Simulation summary

Task: estimate the r2SCAN-D4//ωB97X-D3(BJ) result for gaseous SiEtF2 (name: ethyldifluorosilicon) (remark: this method's mean absolute error is over its lab check's limit).
Answer: EA_ad 1.40 eV

Task: estimate the PBEsol result for polar orthorhombic (Pca21) HfO2 with Y on 6.25% of the cation sites and compensating vacancies on 1.56% of the O sites ((111) film at -1% biaxial strain, one quasi-random Hf30Y2O63 cell) (remark: not checked against measurements).
Answer: unit-cell edge length a 5.213 Å, lattice constant b 5.016 Å and c lattice parameter 5.063 Å

Q: What does PBE0-D3(BJ)//ωB97X-D3(BJ) give for the gas-phase dissociative ionization e⁻ + WMe → W⁺ + CH3 + 2 e⁻ (remark: not checked against measurements)?
A: The thermochemical threshold at 0 K is 10.46 eV.

Q: What does PBE0-D3(BJ)//ωB97X-D3(BJ) give for the gas-phase bond fission of TaOF<sub>3</sub> yielding TaOF<sub>2</sub> + F (remark: not checked against measurements)?
A: The bond strength (BDE, 0 K) is 6.42 eV.

Q: What does rev-vdW-DF2 give for the surface reaction NH* + O* → OH* + N* on the Al/Ni-terminated NiAl(110) surface (remark: this method missed its lab check)?
A: The activation energy E<sub>a</sub> (reference: reactants adsorbed separately) is 1.64 eV.

Task: estimate the BEEF-vdW on rescaled rev-vdW-DF2 geometries result for interstitial O in the Rh(111) subsurface (least strongly bound atom of the O adlayer (5.3 nm⁻², 3 per cell), lowest-energy site at a depth of up to 2.15 Å, other adatoms remaining on the surface) (remark: the same calculation in rev-vdW-DF2 missed its lab check on pure metals).
Answer: ΔE vs. O(ads) 2.03 eV

Task: estimate the CCSD(T)//ωB97X-D3(BJ) result for the gas-phase ion-pair formation e⁻ + InH3(PMe3) → InH2(PMe3)⁺ + H⁻ + e⁻ (remark: not checked against measurements).
Answer: thermochemical threshold at 0 K 7.69 eV

Q: What does transition-state theory on r2SCAN+rVV10 give for the reaction O-H* + MoO2Cl2 → O-MoO2Cl* + HCl at a full inhibitor layer of pyridine (bound by pyridine → pyridine*; 0.9 per nm²) on amorphous Al2O3 with 7.2 OH per nm² (1.11 nm² cell, gas at 10 Pa) (remark: not checked against measurements; one patch of a glass that a learned potential made; the slab has a lower form; with estimated vibrations)?
A: The log10(net TOF / s⁻¹) at 250 °C, without competing reactions is 4.2, the log10(net TOF / s⁻¹) at 400 °C, without competing reactions is 4.2 and the log10(net TOF / s⁻¹) at 550 °C, without competing reactions is 4.1.

Task: estimate the r2SCAN ΔSCF on r2SCAN+rVV10 geometries result for an O atom (in H2O, which has no bond to the surface; bonded to 2 H; donating an H bond to Cl) of reacted H2O2 (split into H2O (with no bond to the surface) and O (on Si)) on dimerized Si(100) (2×1) with a monolayer of Cl, one on each dimer atom (surface concentration Γ = 0.85 nm⁻²) (remark: other products may be lower).
Answer: O 1s XPS binding energy referred to the vacuum level of the surface before adsorption and calibrated to a single measured peak 538.13 eV

Q: What does r2SCAN with semicore states give for an O atom (bonded to 2 Ga and 2 Zn at 1.90 to 2.18 Å) in amorphous InGaZnO<sub>4</sub> generated with a cooling rate of 3 K/ps (quenched, defect-free, sample ID 3) (remark: such values missed their lab check; a learned potential made the glass)?
A: The C_Q(¹⁷O) is 3.99 MHz.

Task: estimate the LAK on r2SCAN geometries result for an In atom (bonded to 5 O; 3.21 Å from the defect) at interstitial H (charge +1; as a hydroxyl; nearest metals Zn at 2.3 Å, Ga at 2.5 Å, In at 2.7 Å, Zn at 2.8 Å and Ga at 3.0 Å) in amorphous phase of In-Ga-Zn-O with 1:2:1 cation stoichiometry (remark: such values missed their lab check, which had only other elements; a learned potential made the glass; includes a lasting rearrangement of the glass; the sign means little, as η is near 1).
Answer: ¹¹⁵In NQCC (C_Q) -173 MHz

Q: What does ωB97M-V//r2SCAN+rVV10 give for tricarbonyl(cycloheptatriene)molybdenum adsorbed on SiOCH, modeled as methylated amorphous SiO<sub>2</sub> with 2.8 Si-CH<sub>3</sub> and 1.4 OH per nm² (A = 1.45 nm² per cell) (remark: not checked against measurements; one patch of a glass that a learned potential made; the slab may have a lower form)?
A: The ΔE<sub>ads</sub> for the molecularly adsorbed state (negative = stable) is -0.85 eV.

Q: What does ωB97X-D3(BJ) give for gaseous In(SiMe3)Cl2 (name: dichloro(trimethylsilyl)indium)?
A: The R_In–Si is 2.536 Å, the central atom–ligand distance d(In–Cl) is 2.331 Å, the Cl–In–Cl angle is 108 degrees, the smallest angle subtended at indium by its chlorine and silicon neighbours is 125 degrees and the θ<sub>max</sub>(Cl–In–Si) is 127 degrees.

Task: estimate the ωB97M-V//ωB97X-D3(BJ) result for the gas-phase dissociation MoCl4(NCMe)2 → MoCl3(NCMe)2 + Cl (NCMe: acetonitrile) (remark: not checked against measurements).
Answer: bond strength (BDE, 0 K) 2.78 eV

Q: What does RPBE + dilute-defect thermodynamics with r2SCAN vibrations give for the point defect V<sub>Al</sub> in Al<sub>2</sub>Pt (Fm-3m, #225) (remark: the same calculation in r2SCAN missed its lab check on diffusion in compounds)?
A: The log10 of the equilibrium defect concentration per lattice site at 400 °C in the stoichiometric crystal is -13.1, the log10 of the equilibrium defect concentration per lattice site at 400 °C with 0.2 at.% excess Al is -15.3 and the log10 of the equilibrium defect concentration per lattice site at 400 °C with 0.2 at.% excess Pt is -11.7.

Q: What does transition-state theory on HSE06-D3(BJ)//r2SCAN+rVV10 give for tetrakis(dimethylamido)zirconium adsorbed on hydroxylated m-ZrO<sub>2</sub>(-111) slab carrying 4.5 bridging OH per nm² (1.33 nm² supercell, gas pressure 10 Pa) (remark: not checked against measurements; includes a rearrangement of the surface)?
A: The lg θ<sub>eq</sub> for molecular adsorption at 250 °C, with no reactions considered is 0.0.

Task: estimate the RPBE ΔSCF on r2SCAN+rVV10 geometries result for a surface Mo atom (bonded to 10 Mo, and to O of the adsorbate; level with the adsorbate-free surface's top heavy atom; one of 3 alike) beside intact adsorbed EtCOOH on adsorbate-free Mo(110) (surface concentration Γ = 0.89 nm⁻²) (remark: its lab check passed, but had no case like this).
Answer: Mo 3d5/2 binding energy (referenced to the Fermi level, calibrated to one measured line) 227.83 eV and Mo 3d5/2 BE shift from the substrate signal -0.07 eV

Q: What does LDA give for polar orthorhombic (Pca21) Hf<sub>0.5</sub>Zr<sub>0.5</sub>O<sub>2</sub> with Pb on 9.38% of the cation sites and compensating vacancies on 4.69% of the O sites (zero pressure, single Zr<sub>15</sub>Hf<sub>14</sub>Pb<sub>3</sub>O<sub>61</sub> SQS realization, uniform (no nucleation or domain walls) switching via Pbcm with through-plane O displacement past the cations) (remark: not checked against measurements)?
A: The energy barrier for polarization reversal is 113.4 meV per formula unit, the ΔE(reversed − initial), same dopant site occupancy is 1.3 meV per formula unit and the spontaneous polarisation along c, taken as half the switched charge is 61.4 μC cm⁻².

Q: What does r2SCAN give for a Si dangling bond (backed by three Si, a model of the Pb1 centre) near the interface of nitrided SiO<sub>2</sub> layer on Si(001) (0.6 Å from interface 2 on the Si side) (remark: one site in one model; one charge is only metastable; the same calculation in HSE06 failed its lab check)?
A: The (+1/0) charge transition level above the Si VBM is -0.37 eV.

Q: What does r2SCAN + a Boltzmann size-effect model give for Li2PdIn (F-43m) ((001) top surface, current along [110], single crystal with fully diffuse surfaces) (remark: not checked against measurements; its bulk resistivity comes from a calculation that missed its lab check)?
A: The electrical resistivity as a 5 nm thin film at 295 K is 18.3 uOhm cm, the electrical resistivity as a 10 nm thin film at 295 K is 13.4 uOhm cm and the electrical resistivity as a 20 nm thin film at 295 K is 10.8 uOhm cm.

Task: estimate the r2SCAN+rVV10//rev-vdW-DF2 result for the surface step cyclo[CH(SiI<sub>2</sub>)CHCHCHCH]* → (Cp)* + SiI<sub>2</sub>* on the Si-terminated C54-TiSi<sub>2</sub>(111) surface (remark: not checked against measurements; the surface itself rearranges).
Answer: ΔE of reaction with adsorbates at infinite separation -0.18 eV

Q: What does r2SCAN+rVV10 give for a full inhibitor layer of 3-hexyne (bound by hexyne → C6H9* + ½ H2) on clean copper (111) surface (2.7 molecules per nm² in a 1.48 nm² surface cell)?
A: The widest opening diameter with the most weakly bound molecule removed is 3.4 Å, the vdW surface coverage fraction is 0.88, the largest gap diameter is 2.2 Å and the mean height of the topmost atoms of the molecules above the surface is 4.5 Å.

Task: estimate the r2SCAN result for an H atom (of a hydroxyl; nearest O at 1.005 and 1.66 Å; its O has In at 2.13 Å (which has 5 O), In at 2.13 Å (6 O), In at 2.53 Å (3 O)) at interstitial H (charge -1; as a hydroxyl; nearest metals In at 2.6 Å, In at 2.6 Å, Ga at 2.6 Å, In at 3.0 Å and In at 3.1 Å) in amorphous phase of In-Ga-Zn-O with 2:1:1 cation stoichiometry (remark: such values missed their lab check, which had only other elements; a learned potential made the glass; it may ionize in a larger cell; metals trap two of the electrons, and in HSE06 such forms are almost never as stable as charge +1; includes a lasting rearrangement of the glass).
Answer: ²H C_Q 0.183 MHz and EFG asymmetry parameter η 0.05

Q: What does PBE0-D3(BJ)//ωB97X-D3(BJ) give for gas-phase negative ion formation via e⁻ + WF<sub>2</sub>Cl<sub>3</sub> → WF<sub>2</sub>Cl<sub>2</sub> + Cl⁻ (remark: not checked against measurements)?
A: The thermochemical threshold at 0 K is -0.13 eV.